[Ce(SO₄)₂(H₂O)₅](aq), capped square antiprismatic, singlet, ligand bound by 4 sulfuryl O; ligand, in any protonation state: sulfate
functional: ωB97M-V/SMD//B3LYP-D4 with 12 explicit outer waters
total IAO charge on the outer water molecules: 0.34 e

[As(C₃H₃O₄)(OH)₂](aq), trigonal pyramidal, singlet, ligand bound by 1 carboxyl O, protonated at carboxyl O; ligand, in any protonation state: malonate
functional: ωB97M-V/SMD//B3LYP-D4 with 12 explicit outer waters
total IAO charge on the outer water molecules: 0.01 e

[Cu(C₇H₃NO₄)(H₂O)₂]⁻ anion in water, tetrahedral, singlet, ligand bound by 1 carboxyl O and 1 ring N; ligand, in any protonation state: dipicolinate
functional: ωB97M-V/SMD//B3LYP-D4 with 12 explicit outer waters
total IAO charge on the outer water molecules: -0.29 e

aqueous [Ta(H2NSO3)(OH)4(H2O)], octahedral, singlet, ligand bound by 1 sulfuryl O; ligand, in any protonation state: sulfamate
functional: ωB97M-V/SMD//B3LYP-D4 with 12 explicit outer waters
total IAO charge on the outer water molecules: 0.21 e

[MoO₂(C₆H₅O)(OH)(H₂O)₂](aq), octahedral, singlet, ligand bound by 1 phenolic O; ligand, in any protonation state: phenolate
functional: ωB97M-V/SMD//B3LYP-D4 with 12 explicit outer waters
total IAO charge on the outer water molecules: 0.16 e

aqueous [Au(C3H4N2)(H2O)]⁺, linear, singlet, ligand bound by 1 ring N, protonated at ring N; ligand, in any protonation state: imidazole
functional: ωB97M-V/SMD//B3LYP-D4 with 12 explicit outer waters
total IAO charge on the outer water molecules: 0.25 e

aqueous [Fe(C3H4N2)2(H2O)4]³⁺, octahedral, sextet, ligand bound by 2 ring N, protonated at ring N ×2; ligand, in any protonation state: imidazole
functional: ωB97M-V/SMD//B3LYP-D4 with 12 explicit outer waters
total IAO charge on the outer water molecules: 0.77 e

[SbCl₂(OH)(H₂O)](aq), seesaw, singlet
functional: ωB97M-V/SMD//B3LYP-D4 with 12 explicit outer waters
total IAO charge on the outer water molecules: 0.04 e

[Ag(CN)₄]3− in water, tetrahedral, singlet, ligand bound by 4 C; ligand, in any protonation state: cyanide
functional: ωB97M-V/SMD//B3LYP-D4 with 12 explicit outer waters
total IAO charge on the outer water molecules: -0.57 e

aqueous [In(C₆H₁₅NO₃)(H₂O)₃]³⁺ ion, capped octahedral, singlet, ligand bound by 3 alcohol OH and 1 amine N, protonated at coordinated alcohol O ×3; ligand, in any protonation state: triethanolamine
functional: ωB97M-V/SMD//B3LYP-D4 with 12 explicit outer waters
total IAO charge on the outer water molecules: 0.73 e

[CeCl₂(H₂O)₆]2+ in water, square antiprismatic, singlet
functional: ωB97M-V/SMD//B3LYP-D4 with 12 explicit outer waters
total IAO charge on the outer water molecules: 0.74 e

[Cu(C₂H₂N₃)(H₂O)₄]⁺ cation in water, square pyramidal, doublet, ligand bound by 1 ring N; ligand, in any protonation state: 1,2,3-triazole
functional: ωB97M-V/SMD//B3LYP-D4 with 12 explicit outer waters
total IAO charge on the outer water molecules: 0.34 e

aqueous [Zn(C3H5O3)(H2O)5]⁺, octahedral, singlet, ligand bound by 1 carboxyl O, protonated at alcohol O; ligand, in any protonation state: L-lactate
functional: ωB97M-V/SMD//B3LYP-D4 with 12 explicit outer waters
total IAO charge on the outer water molecules: 0.33 e

[Ga(C₃H₂O₄)₂(H₂O)₂]⁻ anion in water, octahedral, singlet, ligand bound by 4 carboxyl O; ligand, in any protonation state: malonate
functional: ωB97M-V/SMD//B3LYP-D4 with 12 explicit outer waters
total IAO charge on the outer water molecules: -0.08 e

aqueous [La(SO4)(H2O)7]⁺, capped square antiprismatic, singlet, ligand bound by 2 sulfuryl O; ligand, in any protonation state: sulfate
functional: ωB97M-V/SMD//B3LYP-D4 with 12 explicit outer waters
total IAO charge on the outer water molecules: 0.26 e

aqueous [MoO2(C2O4)2]²⁻, octahedral, singlet, ligand bound by 4 carboxyl O; ligand, in any protonation state: oxalate
functional: ωB97M-V/SMD//B3LYP-D4 with 12 explicit outer waters
total IAO charge on the outer water molecules: -0.38 e

[MoF₇]⁻ anion in water, capped octahedral, singlet
functional: ωB97M-V/SMD//B3LYP-D4 with 12 explicit outer waters
total IAO charge on the outer water molecules: -0.09 e

[WO₂(C₂O₄)(OH)(H₂O)]⁻ anion in water, octahedral, singlet, ligand bound by 2 carboxyl O; ligand, in any protonation state: oxalate
functional: ωB97M-V/SMD//B3LYP-D4 with 12 explicit outer waters
remark: a structure keeps a stray imaginary mode
total IAO charge on the outer water molecules: -0.05 e

[Cu(H₂PO₄)₂(H₂O)₃](aq), square pyramidal, doublet, ligand bound by 2 phosphoryl O, protonated at phosphoryl O ×4; ligand, in any protonation state: phosphate
functional: ωB97M-V/SMD//B3LYP-D4 with 12 explicit outer waters
total IAO charge on the outer water molecules: 0.22 e

aqueous [Ru(C₄H₁₃N₃)(H₂O)₃]³⁺ ion, octahedral, doublet, ligand bound by 3 amine N; ligand, in any protonation state: diethylenetriamine
functional: ωB97M-V/SMD//B3LYP-D4 with 12 explicit outer waters
total IAO charge on the outer water molecules: 0.63 e

[La(C₂H₆O₇P₂)(H₂O)₆]⁺ cation in water, square antiprismatic, singlet, ligand bound by 2 phosphoryl O, protonated at alcohol O and phosphoryl O ×2; ligand, in any protonation state: 1-hydroxyethane-1,1-diphosphonate
functional: ωB97M-V/SMD//B3LYP-D4 with 12 explicit outer waters
total IAO charge on the outer water molecules: 0.35 e

[FeF₃(H₂O)₃]⁻ anion in water, octahedral, quintet
functional: ωB97M-V/SMD//B3LYP-D4 with 12 explicit outer waters
total IAO charge on the outer water molecules: -0.23 e

aqueous [MoF5(OH)]²⁻, octahedral, triplet
functional: ωB97M-V/SMD//B3LYP-D4 with 12 explicit outer waters
total IAO charge on the outer water molecules: -0.41 e

[WO₂(C₃H₃O₄)₂(H₂O)](aq), octahedral, singlet, ligand bound by 3 carboxyl O, protonated at carboxyl O ×2; ligand, in any protonation state: malonate
functional: ωB97M-V/SMD//B3LYP-D4 with 12 explicit outer waters
remark: a species often fell apart among outer waters
total IAO charge on the outer water molecules: 0.14 e

[Ag(NH₃)(H₂O)]⁺ cation in water, linear, singlet
functional: ωB97M-V/SMD//B3LYP-D4 with 12 explicit outer waters
total IAO charge on the outer water molecules: 0.18 e

aqueous [Ni(CN)(H2O)5]⁺, octahedral, triplet, ligand bound by 1 C; ligand, in any protonation state: cyanide
functional: ωB97M-V/SMD//B3LYP-D4 with 12 explicit outer waters
total IAO charge on the outer water molecules: 0.36 e

[Cu(C₂H₈N₂)₂]⁺ cation in water, tetrahedral, singlet, ligand bound by 4 amine N; ligand, in any protonation state: ethylenediamine
functional: ωB97M-V/SMD//B3LYP-D4 with 12 explicit outer waters
total IAO charge on the outer water molecules: 0.00 e

[Sn(C₂H₈N₂)(H₂O)₂]2+ in water, seesaw, singlet, ligand bound by 2 amine N; ligand, in any protonation state: ethylenediamine
functional: ωB97M-V/SMD//B3LYP-D4 with 12 explicit outer waters
total IAO charge on the outer water molecules: 0.37 e

aqueous [Ni(NH3)2(H2O)4]²⁺, octahedral, triplet
functional: ωB97M-V/SMD//B3LYP-D4 with 12 explicit outer waters
total IAO charge on the outer water molecules: 0.40 e

[PbF(H₂O)₃]⁺ cation in water, seesaw, singlet
functional: ωB97M-V/SMD//B3LYP-D4 with 12 explicit outer waters
total IAO charge on the outer water molecules: 0.20 e

aqueous [SnF(OH)₅]²⁻ ion, octahedral, singlet
functional: ωB97M-V/SMD//B3LYP-D4 with 12 explicit outer waters
total IAO charge on the outer water molecules: -0.71 e

[VO(O₂)(OH)(H₂O)₂](aq), trigonal prismatic, singlet, ligand bound by 2 O; ligand, in any protonation state: peroxide
functional: ωB97M-V/SMD//B3LYP-D4 with 12 explicit outer waters
total IAO charge on the outer water molecules: 0.15 e